DFT results

At the DFT (r2SCAN) level, the Mg3Rh2NiIn3(10-10) surface in No. 189 (13.1 Å film) shows a γ_surf of 1.3 J/m^2.
At the DFT (PBEsol) level, the (110) surface of Ti3Nb2Ru5 in P4/mmm (8.7 Å film) shows a γ_surf of 2.6 J/m^2.
According to BEEF-vdW, the SrLaPt2As2(11-20) surface in No. 164 (4.3 Å film) (remark: doubtful: it includes the strain energy of another functional's geometry) has a γ_surf of 0.9 J/m^2.
At the hybrid DFT (HSE06) level, the (010) surface of BeCd2SeTe2 in Imm2 (8.5 Å film) shows a γ_surf of 0.3 J/m^2.
At the mBEEF level, the (110) surface of MgY2F8 in C2/m (11.0 Å film) (remark: doubtful: it includes the strain energy of another functional's geometry) shows a γ_surf of 1.1 J/m^2.
At the SevenNet-l3i5 (machine-learned potential) level, the (110) surface of Ir4Co in I4/m (12.6 Å film) shows a γ_surf of 3.2 J/m^2.
According to hybrid DFT (HSE06), the NbMo4(100) surface in No. 87 (3.5 Å film) (remark: doubtful: it includes the strain energy of another functional's geometry) has a γ_surf of 3.1 J/m^2.
At the DFT (PBEsol) level, the Ru3Co3Ni2Al4(100) surface in No. 10 (6.1 Å film) shows a γ_surf of 2.4 J/m^2.
According to TM, the (100) surface of SrCa2Zn2 in I4/mmm (9.8 Å film) (remark: doubtful: it includes the strain energy of another functional's geometry) has a γ_surf of 0.6 J/m^2.
According to DFT (r2SCAN), the Mn2Pd3Au6(100) surface in No. 12 (8.6 Å film) has a γ_surf of 1.4 J/m^2.
According to DFT (r2SCAN), the Pb4CdS3Se2(100) surface in No. 107 (6.3 Å film) has a γ_surf of 0.5 J/m^2.
According to hybrid DFT (HSE06), the C40 tantalum disilicide(11-20) surface (3.2 Å film) (remark: doubtful: it includes the strain energy of another functional's geometry) has a γ_surf of 2.2 J/m^2.